DFT results

Crystal	Space group	System	Method	Remark	Result	lab value
GaSc2N3	P3m1	-	LDA	-	calculated lowest direct band-gap energy E_dir 2.617 eV	-
TiO2 (titanium dioxide)	P3_121	[11-20] axis strained by +1%, remaining dimensions unchanged	GFN1-xTB (tight binding)	doubtful	m_h* (harmonic average over directions) 2.627 mₑ	unstrained TiO2 (anatase, I41/amd): hole mass = 0.8 m_e (298 K)
TiVS2Te2	P3m1	in the unit cell of MoVS2Te2	LDA	-	net spin moment 0.04 μB per atom	-
In2GaAlO6	R3	-	PBEsol	-	conduction-band effective mass 0.23 mₑ	-
LaScAl2O6	P4/mmm	-	SevenNet-l3i5 (machine-learned potential)	-	polycrystalline shear modulus in the Voigt-Reuss-Hill approximation 92.45 GPa; isotropic Young's modulus in the Voigt–Reuss–Hill (VRH) scheme 240.1 GPa; elastic tensor component C11 297.2 GPa; elastic tensor component C12 168.9 GPa; elastic tensor component C13 132.3 GPa; elastic tensor component C33 328.3 GPa	-
MnZnTe2	P-3m1	-	PBEsol	not the ground state	lowest zone-center optical phonon frequency (negative if imaginary) 83.11 1/cm	-
Cd2MgMoO6	I4/m	-	PET-OMat-S (machine-learned potential)	without LO-TO splitting	highest-frequency Γ mode without LO–TO splitting 797 1/cm	-
NiSe (nickel selenide)	F-43m	in the unit cell of CuSe	LDA	-	net spin moment 0.00 μB per atom	-
YSc4InN6	Cm	[010]–[001] shear strain: +3.6%	PET-OMat-S (machine-learned potential)	-	elastic strain energy 6.206 meV atom⁻¹; τ 4.455 GPa	-
NaLi5P2	P3m1	biaxial ε_∥ = -1%, (0001) plane	HSE06@PBE	-	calculated lowest direct band-gap energy E_dir 2.356 eV	-
barium monoferrite (BaFe2S4)	I4/m	-2% uniaxial strain along [100]	LDA	-	highest spin moment of any atom 2.532 Bohr magnetons	-
WMoO5	Amm2	-1.5% biaxial strain in the (100) plane, other dimensions held	MACE-MPA-0 (machine-learned potential)	-	elastic strain energy 7.814 meV atom⁻¹; average in-plane stress (tensile positive) -6.068 GPa	-
CdZnGeO4	Imma	-	PBEsol	-	conduction-band effective mass 0.20 mₑ	-
SnSiGe2	P3m1	biaxial ε_∥ = -0.75%, (0001) plane	PBEsol	-	elastic strain energy 1.500 meV atom⁻¹; average in-plane stress (tensile positive) -1.157 GPa	-
YPb2	Cmce	-	PBE	-	density of states N(E) averaged over approximately E_F ± 0.4 eV 0.665 states/eV per atom	-
Sn2GeS3	P-3m1	-	MACE-MPA-0 (machine-learned potential)	-	bulk modulus B_0 63 GPa	-